DFT results

Task: estimate the r²SCAN+D3(BJ) result for trigonal Te (P3121) (+3% uniaxial strain along [1-100]).
Answer: frequency of the lowest Γ-point optical mode (negative values denote imaginary frequencies) 87.59 1/cm

Q: What does DFT-PBEsol give for hcp zinc metal (P63/mmc) (+0.75% (11-20) biaxial strain)?
A: The frequency of the lowest Γ-point optical mode (negative values denote imaginary frequencies) is 73.77 1/cm.

Q: What does DFT-PBE give for rhombohedral PbCdSeTe (R3m) (at 8 gigapascals)?
A: The frequency of the lowest Γ-point optical mode (negative values denote imaginary frequencies) is 77.66 1/cm.

Q: What does PET-MAD-S 1.6+D3(BJ) (machine-learned potential) give for orthorhombic B4NP3 (Pmm2)?
A: The frequency of the lowest Γ-point optical mode (negative values denote imaginary frequencies) is 281.4 1/cm.

Q: What does DFT (LDA) give for a nanosheet of germanium(II) telluride?
A: The frequency of the lowest Γ-point optical mode (negative values denote imaginary frequencies) is 58.14 1/cm.

Task: estimate the EAM (force field) result for tetragonal Fe8Co7Ni (P4/mmm).
Answer: frequency of the lowest Γ-point optical mode (negative values denote imaginary frequencies) 56.04 1/cm

Task: estimate the SevenNet-l3i5 (machine-learned potential) result for LaLuO2S (P3m1) (+1.5% biaxial strain in the (0001) plane, other dimensions held).
Answer: frequency of the lowest Γ-point optical mode (negative values denote imaginary frequencies) 40.63 1/cm

Q: What does SevenNet-0 (machine-learned potential) give for hexagonal AgAl (P-6m2)?
A: The frequency of the lowest Γ-point optical mode (negative values denote imaginary frequencies) is 111.9 1/cm.

Task: estimate the MACE-MPA-0 (machine-learned potential) result for tetragonal Li2SrNb2Se7 (I4/mmm).
Answer: frequency of the lowest Γ-point optical mode (negative values denote imaginary frequencies) -102.9 1/cm

Q: What does DFT-PBE give for Sr2TiSnO6 (P4/mmm)?
A: The frequency of the lowest Γ-point optical mode (negative values denote imaginary frequencies) is -229.7 1/cm and the average electronic part of the relative permittivity is 5.006.

Q: What does DFT-PBE give for cubic perovskite YAlO3 (Pm-3m) (remark: doubtful)?
A: The frequency of the lowest Γ-point optical mode (negative values denote imaginary frequencies) is -93.39 1/cm.

Task: estimate the DFT-r2SCAN result for orthorhombic LuYAl2O6 (Imm2).
Answer: frequency of the lowest Γ-point optical mode (negative values denote imaginary frequencies) 79.82 1/cm

Task: estimate the DFT-r2SCAN result for tetragonal LaIrGe3 (I4mm) (at 4 gigapascals).
Answer: frequency of the lowest Γ-point optical mode (negative values denote imaginary frequencies) 98.41 1/cm

Task: estimate the SevenNet-l3i5 (machine-learned potential) result for Bi2MnFeO6 (R3).
Answer: frequency of the lowest Γ-point optical mode (negative values denote imaginary frequencies) -194.1 1/cm

Task: estimate the PW91 result for a nanosheet of GeSSe.
Answer: frequency of the lowest Γ-point optical mode (negative values denote imaginary frequencies) 124.1 1/cm

Q: What does GFN1-xTB (tight binding) give for tetragonal Ge2Si (I-4m2)?
A: The frequency of the lowest Γ-point optical mode (negative values denote imaginary frequencies) is 68.76 1/cm.